First-principles data

Compound	Symmetry	Theory	Density [g/cm³]	Energy above competing phases [meV/atom]	States at Fermi level [per eV per atom]
LaNi4Si	Cmmm	DFT (LDA)	8.27	-25	0.67